First-principles data

Formula, Symmetry, observed, Functional, Shear modulus [GPa], Young's modulus [GPa]
C14 WBe₂, P6₃/mmc, -, GGA-PBE, 171.4, 408
WFeSi, Cmcm, -, r²SCAN, 155, 390
Fe₂C, Pnnm, -, GGA-PBE, 102, 266
ReO₂Cl₂, C2/m, -, r2SCAN+rVV10, 21, 53
V₂Zn₄O, R-3m, -, r²SCAN, 76, 187
CsAu3P6, P2/m, -, r²SCAN, 18, 46
Si2ON2, Cmc21, "shear modulus 100 GPa (ceramic, extrapolated to zero porosity, MgO additive, ultrasonic phase comparison), Young's modulus 222 GPa (ceramic, hot pressed with 5 wt% MgO, 99% dense)", r²SCAN, 92, 208
CaPd2Zn3, P6/mmm, -, r²SCAN, 40, 107
YNiGa, P-62m, -, r²SCAN, 35, 94
CeRhPt₂, P4/mmm, -, r²SCAN, 65, 175
Rb₂MgTi₅O₁₂, Imm2, -, r2SCAN+rVV10, 33, 87
PaUO₄Cl₂, Cm, -, r2SCAN+rVV10, 35, 86
B₈O₁₁Cl₂, Cmc2₁, -, r2SCAN+rVV10, 72, 174
MgZnO2, Pna21, -, GGA-PBE, 44, 118
Ag2ZnSnS4, I-42m, -, r2SCAN+rVV10, 17, 46
ThIr, Cmcm, -, r²SCAN, 21, 61
Ge3O4F4, P21/c, -, r2SCAN+rVV10, 47, 118
LaNi2Si2, I4/mmm, -, r²SCAN, 64.1, 164
CaBe4SiAs2, R-3m, -, r2SCAN+rVV10, 66.6, 158
RbMo₃O₉, C2/m, -, r2SCAN+rVV10, 36, 87
L12 CrNi₃, -, -, r²SCAN, 92, 238
Tl2Cd3Te4, C2/c, -, r2SCAN+rVV10, 10.1, 27
Mn₃Ni₂PdAs₃, I-4m2, -, r²SCAN, 36, 98
BaGe₂P₂, P4₂mc, -, r²SCAN, 35, 86
TaW₃O₈, P3m1, -, r²SCAN, 137, 343
Pb₂OF₂, P4₂/nmc, -, r2SCAN+rVV10, 20, 51.1
Mo3Re2B4C3, P-6m2, -, r²SCAN, 264.1, 635
Sc₄Ni₇Si₆, Im-3m, -, r²SCAN, 79.7, 202
Zr₃Be₅Zn, R32, -, r²SCAN, 91.4, 219
NdTcB2O8, P-1, -, r2SCAN+rVV10, 23, 59
RbSnI₃, Pnma, -, r²SCAN, 7, 18
NiAs-type ScTe, P6₃/mmc, -, r²SCAN, 37, 94